We ran r2SCAN on copper titanium oxide (CuTi2O5) (space group #15) and found that its rms displacement at 298 K (Cu, a) is 0.086 Å, its rms displacement at 298 K (Cu, b) is 0.065 Å, its rms displacement at 298 K (Cu, c) is 0.067 Å, its rms displacement at 298 K (Ti, a) is 0.067 Å, its rms displacement at 298 K (Ti, b) is 0.073 Å and its rms displacement at 298 K (Ti, c) is 0.067 Å. We ran r2SCAN+U on BFeO3 (space group #62) and found that its rms displacement at 298 K (O, a) is 0.078 Å, its rms displacement at 298 K (O, b) is 0.068 Å and its rms displacement at 298 K (O, c) is 0.069 Å. When praseodymium cobalt silicide (PrCoSi) (space group #129) is calculated with r2SCAN+rVV10, the rms displacement at 298 K (Pr, c) is 0.081 Å, the rms displacement at 298 K (Pr, perpendicular to c) is 0.074 Å, the rms displacement at 298 K (Co, c) is 0.088 Å, the rms displacement at 298 K (Co, perpendicular to c) is 0.068 Å, the rms displacement at 298 K (Si, c) is 0.093 Å and the rms displacement at 298 K (Si, perpendicular to c) is 0.071 Å. When zinc tantalum oxide (Zn3Ta2O8) (space group #15) is calculated with r2SCAN, the rms displacement at 298 K (Zn, a) is 0.083 Å, the rms displacement at 298 K (Zn, b) is 0.091 Å, the rms displacement at 298 K (Zn, c) is 0.097 Å, the rms displacement at 298 K (Ta, a) is 0.070 Å, the rms displacement at 298 K (Ta, b) is 0.072 Å and the rms displacement at 298 K (Ta, c) is 0.067 Å. We ran r2SCAN+U on F3KMnO3P (space group #14) and found that its rms displacement at 298 K (K, a) is 0.138 Å, its rms displacement at 298 K (K, b) is 0.128 Å, its rms displacement at 298 K (K, c) is 0.121 Å, its rms displacement at 298 K (Mn, a) is 0.087 Å, its rms displacement at 298 K (Mn, b) is 0.097 Å and its rms displacement at 298 K (Mn, c) is 0.077 Å. We ran r2SCAN on YCo(CN)6 (space group P63/mmc) and found that its rms displacement at 298 K (N, c) is 0.145 Å and its rms displacement at 298 K (N, perpendicular to c) is 0.176 Å. When ScAsO3 (space group C2/c) is calculated with r2SCAN, the rms displacement at 298 K (O, a) is 0.088 Å, the rms displacement at 298 K (O, b) is 0.091 Å and the rms displacement at 298 K (O, c) is 0.085 Å. We ran r2SCAN+rVV10 on Ba2Cu2Te2S (space group C2/m) and found that its rms displacement at 298 K (Te, a) is 0.101 Å, its rms displacement at 298 K (Te, b) is 0.116 Å, its rms displacement at 298 K (Te, c) is 0.114 Å, its rms displacement at 298 K (S, a) is 0.106 Å, its rms displacement at 298 K (S, b) is 0.105 Å and its rms displacement at 298 K (S, c) is 0.108 Å. When zirconium telluride (Zr2Te) (space group #62) is calculated with r2SCAN, the rms displacement at 298 K (Zr, a) is 0.075 Å, the rms displacement at 298 K (Zr, b) is 0.076 Å, the rms displacement at 298 K (Zr, c) is 0.073 Å, the rms displacement at 298 K (Te, a) is 0.071 Å, the rms displacement at 298 K (Te, b) is 0.070 Å and the rms displacement at 298 K (Te, c) is 0.073 Å. We ran r2SCAN on Ge2O9Sr3Ti (space group #164) and found that its rms displacement at 298 K (O, c) is 0.078 Å and its rms displacement at 298 K (O, perpendicular to c) is 0.079 Å. We ran r2SCAN on lithium beryllium antimonide (LiBeSb) (space group #186) and found that its rms displacement at 298 K (Li, c) is 0.156 Å, its rms displacement at 298 K (Li, perpendicular to c) is 0.136 Å, its rms displacement at 298 K (Be, c) is 0.103 Å, its rms displacement at 298 K (Be, perpendicular to c) is 0.095 Å, its rms displacement at 298 K (Sb, c) is 0.076 Å and its rms displacement at 298 K (Sb, perpendicular to c) is 0.079 Å. When scandium iron phosphide (ScFe4P2) (space group #136) is calculated with r2SCAN, the rms displacement at 298 K (Sc, c) is 0.075 Å, the rms displacement at 298 K (Sc, perpendicular to c) is 0.083 Å, the rms displacement at 298 K (Fe, c) is 0.094 Å, the rms displacement at 298 K (Fe, perpendicular to c) is 0.077 Å, the rms displacement at 298 K (P, c) is 0.067 Å and the rms displacement at 298 K (P, perpendicular to c) is 0.088 Å. We ran r2SCAN+rVV10 on barium bismuth oxide (BaBi2O4) (space group #12) and found that its rms displacement at 298 K (Ba, a) is 0.118 Å, its rms displacement at 298 K (Ba, b) is 0.090 Å, its rms displacement at 298 K (Ba, c) is 0.115 Å, its rms displacement at 298 K (Bi, a) is 0.101 Å, its rms displacement at 298 K (Bi, b) is 0.096 Å and its rms displacement at 298 K (Bi, c) is 0.104 Å. When nickel tungsten oxide (NiWO4) (space group #12) is calculated with r2SCAN+U, the rms displacement at 298 K (O, a) is 0.085 Å, the rms displacement at 298 K (O, b) is 0.086 Å and the rms displacement at 298 K (O, c) is 0.086 Å. We ran r2SCAN+U on Ge3Mn2O8 (space group #12) and found that its rms displacement at 298 K (O, a) is 0.075 Å, its rms displacement at 298 K (O, b) is 0.071 Å and its rms displacement at 298 K (O, c) is 0.071 Å. We ran r2SCAN on SrS2 (space group I4/mcm) and found that its rms displacement at 298 K (Sr, c) is 0.091 Å, its rms displacement at 298 K (Sr, perpendicular to c) is 0.100 Å, its rms displacement at 298 K (S, c) is 0.105 Å and its rms displacement at 298 K (S, perpendicular to c) is 0.099 Å. We ran r2SCAN on sodium erbium sulfide (NaErS2) (space group #166) and found that its rms displacement at 298 K (Na, c) is 0.119 Å, its rms displacement at 298 K (Na, perpendicular to c) is 0.132 Å, its rms displacement at 298 K (Er, c) is 0.095 Å, its rms displacement at 298 K (Er, perpendicular to c) is 0.077 Å, its rms displacement at 298 K (S, c) is 0.091 Å and its rms displacement at 298 K (S, perpendicular to c) is 0.085 Å. We ran r2SCAN on In2S3 (space group I41/amd) and found that its rms displacement at 298 K (In, c) is 0.109 Å, its rms displacement at 298 K (In, perpendicular to c) is 0.113 Å, its rms displacement at 298 K (S, c) is 0.102 Å and its rms displacement at 298 K (S, perpendicular to c) is 0.104 Å. We ran r2SCAN+rVV10 on cotunnite-type BaBrCl and found that its rms displacement at 298 K (Cl, a) is 0.159 Å, its rms displacement at 298 K (Cl, b) is 0.170 Å and its rms displacement at 298 K (Cl, c) is 0.176 Å. When barium silver thorium selenide (Ba2Ag2ThSe5) (space group #12) is calculated with r2SCAN+rVV10, the rms displacement at 298 K (Th, a) is 0.098 Å, the rms displacement at 298 K (Th, b) is 0.082 Å, the rms displacement at 298 K (Th, c) is 0.099 Å, the rms displacement at 298 K (Se, a) is 0.113 Å, the rms displacement at 298 K (Se, b) is 0.104 Å and the rms displacement at 298 K (Se, c) is 0.118 Å. We ran r2SCAN on wurtzite-derived Mg2N3P and found that its rms displacement at 298 K (N, a) is 0.068 Å, its rms displacement at 298 K (N, b) is 0.065 Å and its rms displacement at 298 K (N, c) is 0.072 Å. We ran r2SCAN on intermetallic Hf3Nb2Ga3 (space group #193) and found that its rms displacement at 298 K (Hf, c) is 0.069 Å, its rms displacement at 298 K (Hf, perpendicular to c) is 0.065 Å, its rms displacement at 298 K (Nb, c) is 0.055 Å, its rms displacement at 298 K (Nb, perpendicular to c) is 0.063 Å, its rms displacement at 298 K (Ga, c) is 0.082 Å and its rms displacement at 298 K (Ga, perpendicular to c) is 0.065 Å. We ran r2SCAN on holmium cobalt silicide (HoCoSi2) (space group #63) and found that its rms displacement at 298 K (Ho, a) is 0.071 Å, its rms displacement at 298 K (Ho, b) is 0.073 Å, its rms displacement at 298 K (Ho, c) is 0.072 Å, its rms displacement at 298 K (Co, a) is 0.079 Å, its rms displacement at 298 K (Co, b) is 0.073 Å and its rms displacement at 298 K (Co, c) is 0.076 Å. When BeLa3S7Sb (space group #173) is calculated with r2SCAN, the rms displacement at 298 K (S, c) is 0.110 Å and the rms displacement at 298 K (S, perpendicular to c) is 0.105 Å. When Bi2FeO(SeO3)2Cl3 (space group P21/m) is calculated with r2SCAN+U+rVV10, the rms displacement at 298 K (O, a) is 0.108 Å, the rms displacement at 298 K (O, b) is 0.100 Å and the rms displacement at 298 K (O, c) is 0.109 Å. We ran r2SCAN+rVV10 on At2Sn2Te (space group #166) and found that its rms displacement at 298 K (Sn, c) is 0.151 Å, its rms displacement at 298 K (Sn, perpendicular to c) is 0.135 Å, its rms displacement at 298 K (Te, c) is 0.114 Å, its rms displacement at 298 K (Te, perpendicular to c) is 0.105 Å, its rms displacement at 298 K (At, c) is 0.133 Å and its rms displacement at 298 K (At, perpendicular to c) is 0.132 Å. We ran r2SCAN on Li2Sn(OH)6 (space group P21/c) and found that its rms displacement at 298 K (Li, a) is 0.111 Å, its rms displacement at 298 K (Li, b) is 0.138 Å, its rms displacement at 298 K (Li, c) is 0.116 Å, its rms displacement at 298 K (Sn, a) is 0.078 Å, its rms displacement at 298 K (Sn, b) is 0.087 Å and its rms displacement at 298 K (Sn, c) is 0.083 Å. When cesium vanadium oxide (Cs2V4O9) (space group #84) is calculated with r2SCAN+U, the rms displacement at 298 K (Cs, c) is 0.170 Å, the rms displacement at 298 K (Cs, perpendicular to c) is 0.141 Å, the rms displacement at 298 K (V, c) is 0.111 Å, the rms displacement at 298 K (V, perpendicular to c) is 0.082 Å, the rms displacement at 298 K (O, c) is 0.136 Å and the rms displacement at 298 K (O, perpendicular to c) is 0.118 Å. When FORu (space group #84) is calculated with r2SCAN, the rms displacement at 298 K (Ru, c) is 0.054 Å, the rms displacement at 298 K (Ru, perpendicular to c) is 0.059 Å, the rms displacement at 298 K (O, c) is 0.064 Å, the rms displacement at 298 K (O, perpendicular to c) is 0.078 Å, the rms displacement at 298 K (F, c) is 0.076 Å and the rms displacement at 298 K (F, perpendicular to c) is 0.100 Å. We ran r2SCAN on zinc beryllium selenide (ZnBeSe2) (space group #31) and found that its rms displacement at 298 K (Zn, a) is 0.104 Å, its rms displacement at 298 K (Zn, b) is 0.098 Å, its rms displacement at 298 K (Zn, c) is 0.104 Å, its rms displacement at 298 K (Be, a) is 0.101 Å, its rms displacement at 298 K (Be, b) is 0.098 Å and its rms displacement at 298 K (Be, c) is 0.098 Å. We ran r2SCAN+rVV10 on Cu2HgSnTe4 (space group I-42m) and found that its rms displacement at 298 K (Te, c) is 0.115 Å and its rms displacement at 298 K (Te, perpendicular to c) is 0.116 Å. We ran r2SCAN+rVV10 on MgSb2Te4 (space group #166) and found that its rms displacement at 298 K (Mg, c) is 0.132 Å, its rms displacement at 298 K (Mg, perpendicular to c) is 0.119 Å, its rms displacement at 298 K (Sb, c) is 0.133 Å, its rms displacement at 298 K (Sb, perpendicular to c) is 0.112 Å, its rms displacement at 298 K (Te, c) is 0.119 Å and its rms displacement at 298 K (Te, perpendicular to c) is 0.103 Å.